When AgC2N3 (space group Cmcm) (+1% uniaxial strain along [001]) is calculated with TASK (remark: doubtful), the reciprocal of the direction-averaged inverse hole effective mass is 1.052 m_0.
We ran MVS on In2SSeTe (space group Pm) and found that its reciprocal of the direction-averaged inverse hole effective mass is 0.518 m_0.
We ran r2SCAN on RbAgSiCl6 (space group P312) (remark: doubtful) and found that its reciprocal of the direction-averaged inverse hole effective mass is 4.657 m_0.
When SnS2 (tin disulfide) (space group R-3m) is calculated with r2SCAN+D3(BJ) (remark: doubtful), the reciprocal of the direction-averaged inverse hole effective mass is 1.315 m_0.
We ran PBEsol on FrK2AgAu2Sb2 (space group C2/m) (remark: doubtful) and found that its reciprocal of the direction-averaged inverse hole effective mass is 0.289 m_0.
We ran rev-vdW-DF2 on PdS6Br2 (space group P-1) (+0.5% uniaxial strain along [001]) and found that its reciprocal of the direction-averaged inverse hole effective mass is 1.245 m_0, its ΔE vs. the undeformed cell is 0.022 meV atom⁻¹ and its uniaxial stress (tension positive) is 0.079 GPa.
We ran r2SCAN+D3(BJ)-ATM on C6H6N4O2 (space group P-1) (at 2 GPa) (remark: doubtful) and found that its reciprocal of the direction-averaged inverse hole effective mass is 4.345 m_0.
We ran rVV10 on MgS (magnesium sulfide) (space group R3m) and found that its reciprocal of the direction-averaged inverse hole effective mass is 0.745 m_0.
We ran PBEsol on Sr3In2O6 (space group I4/mmm) (-1.5% biaxial strain in the (001) plane) and found that its reciprocal of the direction-averaged inverse hole effective mass is 0.892 m_0, its ΔE vs. the undeformed cell is 5.593 meV atom⁻¹ and its mean in-plane stress (negative in compression) is -3.711 GPa.
When CsErO2 (space group R-3m) is calculated with OFR2 (remark: doubtful), the reciprocal of the direction-averaged inverse hole effective mass is 1.454 m_0.
When ZnSiO3 (zinc metasilicate) (space group R32) (-1.5% biaxial strain in the (0001) plane) is calculated with r2SCAN (remark: doubtful), the reciprocal of the direction-averaged inverse hole effective mass is 1.283 m_0.
We ran HSE06 on C10H14O4Pt (space group P-1) (+1% biaxial strain in the (001) plane) (remark: doubtful) and found that its reciprocal of the direction-averaged inverse hole effective mass is 2.190 m_0.
When SiC (silicon carbide) (space group P3m1) is calculated with LDA, the reciprocal of the direction-averaged inverse hole effective mass is 0.585 m_0. In experiments on SiC (alpha, wurtzite, P63mc), the hole mass is 1 m_e (300 K).
We ran r2SCAN-L on Mg3ZnHg2S4Se2 (space group P1) and found that its reciprocal of the direction-averaged inverse hole effective mass is 0.522 m_0.
We ran PBEsol on C8H6Te2 (space group P21/c) (remark: doubtful) and found that its reciprocal of the direction-averaged inverse hole effective mass is 1.259 m_0.
We ran r2SCAN on Pb4GeSe5 (space group I4) and found that its reciprocal of the direction-averaged inverse hole effective mass is 0.233 m_0.
We ran GLLB-SC on Hf2TiSiO8 (space group P2/m) (at 3 GPa) and found that its reciprocal of the direction-averaged inverse hole effective mass is 2.454 m_0.
When α-NiMoO4 (space group C2/m) (+2.4% biaxial strain in the (001) plane, other dimensions held) is calculated with PBEsol (remark: doubtful), the reciprocal of the direction-averaged inverse hole effective mass is 3.728 m_0.
We ran r2SCAN on KLaSn2O6 (space group I-42m) (+2% biaxial strain in the (001) plane, other dimensions held) (remark: doubtful) and found that its reciprocal of the direction-averaged inverse hole effective mass is 1.466 m_0.
We ran LDA on Ba2GaO3Br (space group P4/nmm) and found that its reciprocal of the direction-averaged inverse hole effective mass is 1.697 m_0.
When C10H2I2O2S2 (space group P21/c) (at 6 GPa) is calculated with optB88-vdW, the reciprocal of the direction-averaged inverse hole effective mass is 2.693 m_0.
When Mg2Cd3S3Se2 (space group R3m) is calculated with r2SCAN, the reciprocal of the direction-averaged inverse hole effective mass is 0.437 m_0.
When Fr3CsBrCl3 (space group Amm2) is calculated with PBEsol (remark: doubtful), the reciprocal of the direction-averaged inverse hole effective mass is 1.467 m_0.
We ran r2SCAN on K2UO4 (space group Cmmm) and found that its reciprocal of the direction-averaged inverse hole effective mass is 4.357 m_0.
We ran SCAN on In2Al5P3As4 (space group R3m) (at 3 GPa) and found that its reciprocal of the direction-averaged inverse hole effective mass is 0.281 m_0.
We ran PBEsol on α-silver antimony sulfide (space group C2/c) (+2.4% biaxial strain in the (100) plane) (remark: doubtful) and found that its reciprocal of the direction-averaged inverse hole effective mass is 0.822 m_0.
We ran r2SCAN on ScInTeS5 (space group P1) (on the lattice of InGaTeS5) and found that its reciprocal of the direction-averaged inverse hole effective mass is 1.831 m_0.
When AgAlS2 (silver aluminium sulfide) (space group Pna2_1) (-1.5% uniaxial strain along [001]) is calculated with r2SCAN (remark: doubtful), the reciprocal of the direction-averaged inverse hole effective mass is 1.555 m_0.
When Li6PSe5Cl (space group F-43m) is calculated with r2SCAN (remark: doubtful), the reciprocal of the direction-averaged inverse hole effective mass is 2.082 m_0.
When Ti2SiGeO8 (space group I-4m2) is calculated with LDA, the reciprocal of the direction-averaged inverse hole effective mass is 1.824 m_0.
We ran HLE17 on TlAgCdS2 (space group P2/c) and found that its reciprocal of the direction-averaged inverse hole effective mass is 1.093 m_0.
When Si (space group C2/m) (+3.6% biaxial strain in the (010) plane, other dimensions held) is calculated with LDA, the reciprocal of the direction-averaged inverse hole effective mass is 0.245 m_0, the ΔE vs. the undeformed cell is 33.73 meV atom⁻¹ and the mean in-plane stress (negative in compression) is 6.854 GPa. When unstrained Si (phase not stated) is measured, the hole mass is 0.16 m_e (lowest hole mass).